Computed values

When CuPtYLa [Amm2, No. 38] is calculated with GGA-PBEsol, the DOS near E$_F$ (about ±0.2 eV) is 0.780 states/eV per atom, the mean Fermi speed is 3.861 10⁵ m/s, the VRH shear modulus G is 23.06 GPa, the Young's modulus E in the Hill approximation is 63.19 GPa, the direction-averaged ω$_p$ is 4.080 eV and the ρ$_{0λ}$ averaged over transport directions is 13.33 10⁻¹⁶ Ω m².